CrCsI3 in Pbcn, No. 60, point defect Te(I) (site 1 of 2), on 1 of 24 sublattice sites by BLYP (remark: doubtful: it includes the strain energy of another functional's geometry) => substitution energy E_sub 0.87 eV
PtV8, thin (101)-oriented layer, thickness ≈ 11 Å, indexed as {310} in the underlying cubic cell, Ta substituted for the outermost V by DFT-PBEsol => avg. NN distance r_NN 2.521 angstrom, thickness between the outermost atoms 10.44 angstrom, nearest-neighbor distance between a substituted site and the rest of the film 2.500 angstrom
Ag2InMg2, thin (100)-oriented layer, about 8 Å thick, orientation given in the ordered crystal's axes, with mercury in place of the outermost silver by DFT-HSE06 => calculated VBM–CBM gap 0.00 eV
InSnTe, point defect Sb(Sn) in a sheet, on 1 of 8 sublattice sites by SG4 => substitution energy E_sub 0.53 eV
MgZn7O8 in I-42m, N substituting for O (next to 4 Zn), 1 in 16 by DFT-r2SCAN (remark: doubtful) => total magnetic moment per cell 0.333 μB, largest single-site spin moment (m_max) 0.153 μB
Au4PdY in R3m, No. 160, point defect Zn(Au) (6-fold site), on 1 of 16 sublattice sites by DFT-PBEsol => electronic DOS in a window of about ±0.4 eV centered on the Fermi energy 0.418 states/eV per atom
NiRuSi in P3m1, No. 156 by DFT-r2SCAN => electronic DOS in a window of about ±0.4 eV centered on the Fermi energy 0.563 states/eV per atom
Al3As2P in P63mc, No. 186, point defect Si(As) (site 1 of 2), on 1 of 16 sublattice sites by r2SCAN0 (remark: doubtful) => total magnetic moment per cell 0.000 μB, largest single-site spin moment (m_max) 0.000 μB